DFT results

When CaTcF₆ (#148) ((0001) in-plane biaxial strain of -2%) is calculated with PET-MAD-S 1.6 (machine-learned potential), the energy relative to the unstrained cell is 1.565 meV/atom and the mean in-plane stress, positive in tension is -0.681 GPa.
When Ti₃Ge (#223) is calculated with MACE-MPA-0 (machine-learned potential) (remark: without LO-TO splitting), the top optical phonon is 319 cm⁻¹.
When NiAu₂Sn₄ (#12) is calculated with DFT-PBEsol, the volume is 21 Å³ per atom.
We ran DFT-HSE06 on Gd2Si2O7 (C2/m) and found that its mean electron mass is 0.53 electron masses.
When FeMnCo₂Pt₈ (#162) is calculated with HISS, the density of states within about 0.4 eV of the Fermi level is 0.379 states/eV per atom, the spin polarisation near the Fermi level is -32.09 % and the largest spin moment on one atom is 4.263 μB.
When gold(III) bromide (#14) is calculated with r2SCAN+D3(BJ), the mean electron mass is 1.08 electron masses.
When Zr₄GaSi (#97) is calculated with PET-OMAD-S (machine-learned potential), the energy of formation is -0.7 eV per atom.
We ran MACE-MPA-0 (machine-learned potential) on Hf4Mn2Fe3Co3 (R-3m) and found that its lowest optical phonon at the zone centre (negative if imaginary) is 70.15 cm⁻¹.
We ran PET-OMAD-S (machine-learned potential) on BaZnIn (#12) (remark: without LO-TO splitting) and found that its top optical phonon is 138 cm⁻¹.
When CeAsSb (#129) (cell parameters taken from UAsSb) is calculated with PBEsol+D3(BJ) (remark: doubtful: the average over energy may be far from the value at the Fermi level itself, and can even change the other way), the density of states within about 0.4 eV of the Fermi level is 1.288 states/eV per atom.
When Cs₂PbZn₂S₄ (#12) is calculated with DFT-r2SCAN, the mean electron mass is 0.50 electron masses.
When Hf₃NiP (#63) is calculated with WC, the density of states within about 0.2 eV of the Fermi level is 0.498 states/eV per atom.